First-principles data

formula & symmetry & case & functional & remark & result \\
\hline
non-crystalline SiO$_{2}$ carrying 4.1 OH per nm² of surface & - & F atom (bonded to Si of the surface; accepting an H bond from O) of reacted XeF2 (split into FXe (on O) and F (on Si)), coverage 0.69 × 10¹⁴ cm⁻² & PBEsol ΔSCF on r²SCAN+rVV10 geometries & its lab check passed, but had no case like this; one small patch, and a learned potential made the glass; the surface is metastable, as it has a lower form; other products may be lower & core-level F 1s binding energy (from the vacuum level of the adsorbate-free surface, calibrated to one measured line) 692.98 eV \\
gas-phase dissociative ionization e⁻ + Ir(thd)(CO) → Ir(thd)⁺ + CO + 2 e⁻ & - & thd: 2,2,6,6-tetramethyl-3,5-heptanedionato & ωB97M-V//ωB97X-D3(BJ) & not checked against measurements; far from the other functionals & thermochemical threshold energy at 0 K 9.49 eV \\
CoSi$_{2}$ & Fm$\bar{3}$m, #225 & isolated 0.71 nm thick (100) slab, thickness 5 atomic layers, two Si-terminated surfaces, plus an ordered top-side F adlayer, areal density 7.1 at./nm², T = 300 K, I ∥ [001] & DFT-r2SCAN & not checked against measurements & ballistic conductance per width 6.62 G₀/nm; ballistic conductance per cross-sectional area 0.724 ×10¹⁵ S/m²; ratio to the bulk's ballistic conductance per area 0.914; ratio to the bulk's conductivity (at the same constant relaxation time) 0.630; ratio to the clean film's ballistic conductance (along the same crystal direction) 0.824 \\
clean Si(001)-(2×1) & - & reaction SiH3Cl(g) → SiH3* + Cl* (dissociative adsorption; the two halves go to facing atoms of two dimer rows) at whichever two nearby dimer atoms give the lowest path (bare Si and bare Si), 2.36 nm² supercell & r²SCAN+rVV10 & a state with two lone dangling bonds may have a lower, spin-polarized form & zero-point correction to the reaction energy (from the separated reactants to the product) 0.03 eV \\
AlN & F-43m & S on N's site at the intrinsic stacking fault on (111), charge +1 & HSE06 on r²SCAN geometries (VASP) & not checked against measurements; uncertain by about 0.02 eV from the potential step across the fault & segregation energy (on the site nearest the fault plane, negative if bound, from the side of the polar fault on which the guest's energy is lower) 0.508 eV; segregation energy (on the lowest site near the fault, negative if bound, from the side of the polar fault on which the guest's energy is lower) -0.085 eV \\
AlHMe2 adsorbed on amorphous HfO2 with 6.7 OH per nm² & - & coverage 0.84 per nm², intact & r²SCAN+rVV10 & one small patch, and a learned potential made the glass & shortest bond from adsorbate H to surface Hf 2.08 Å; shortest bond from adsorbate Al to surface O 1.83 Å; largest change in Al-H bond length on adsorption 0.073 Å; largest change in Al-C bond length on adsorption 0.026 Å \\
gaseous FeI(CO)3 & - & name: tricarbonyliodoiron & PBE0-D3(BJ)//ωB97X-D3(BJ) & not checked against measurements; a ground state's spin is unsure; probably a little low, as the bonds to iodine come out too short & vertical electron affinity 1.44 eV; anion vertical detachment energy 3.27 eV \\
Ir(111), with a quarter layer of O in fcc hollows (2×2) & - & surface Ir atom (bonded to 9 Ir, and to Al of the adsorbate; 1.3 Å below the adsorbate-free surface's top heavy atom) beside reacted AlEt3 (split into C4H10Al (on Ir and O) and C2H5 (on O)), coverage 0.98 per nm² & r²SCAN ΔSCF on r²SCAN+rVV10 geometries & its lab check passed, but had no case like this; other products may be lower & core-level Ir 4f7/2 binding energy (from the Fermi level, calibrated to one measured line) 60.42 eV; core-level Ir 4f7/2 binding-energy shift (relative to the substrate's own line) -0.39 eV; initial-state part of the Ir 4f7/2 shift (relative to the substrate's own line) -0.49 eV; final-state (screening) part of the Ir 4f7/2 shift (relative to the substrate's own line) 0.10 eV \\
the gas-phase dissociative electron attachment e⁻ + BMe2(AsH3) → BMe(AsH3) + CH3⁻ & - & - & ωB97M-V//ωB97X-D3(BJ) & not checked against measurements; a ground state's spin is unsure; the neutral has a lower form & thermochemical threshold energy at 0 K 3.48 eV \\
NiCl$_{2}$(s) & R-3m & etch reaction NiCl2(s) + THF(g) → NiCl2(THF)(g) & rev-vdW-DF2//r²SCAN+rVV10 & only r2SCAN+rVV10 has a lab check's verdict & overall reaction energy per atom removed 1.31 eV \\
(100) surface of Si$_{0.5}$Ge$_{0.5}$ in the 2×1 reconstruction with one H at each end of every dimer & - & etch step (*Ge)2(*GeH)SiH + H2O(g) → (*Ge)(*GeH)SiH(OH) + *GeH (H2O breaking the Si-Ge back bond), 1.22 nm² slab cell, reaction at the Si with starting bonds of 1.49 Å to H and 2.38, 2.39 and 2.45 Å to Ge, of which the 2.39 Å one is cleaved & rev-vdW-DF2//r²SCAN+rVV10 & not checked against measurements; one random arrangement of the alloy & adsorption energy before reaction (negative if bound) -0.21 eV; reaction energy (from the separated reactants to the product) 0.00 eV; reaction energy (from the separated reactants to the product, at the best site found) -0.06 eV \\
MoO$_{2}$Cl$_{2}$_ads + SiH$_{3}$_ads → MoO$_{2}$Cl_ads + SiH$_{3}$Cl_ads over Mo(111) & - & - & rev-vdW-DF2 & this method puts whole depositions too far uphill & reaction energy (each species adsorbed separately) 1.41 eV \\